First-principles data

compound & system & functional & remark & out-of-plane polar cation-anion offset in cation plane 7 [Å] & out-of-plane polar cation-anion offset in cation plane 8 [Å] \\
\hline
a shorted capacitor of wurtzite Al0.67Sc0.33N (0001) between Ti-ended TiN(111) electrodes & 8 cation planes thick, ordered alloy with zigzag chains of the rarer cation, rock-salt TiN strained to fit the film, abrupt single-domain model, polarized from bottom to top, with one added N atom in the layer of cation plane 4 from the bottom, one per 55 Å², neutral cell, planes counted from the interface that the polarization points away from & r2SCAN+rVV10 & not checked against measurements; the electrode is strained by up to 5.6% & 0.48 & 0.51 \\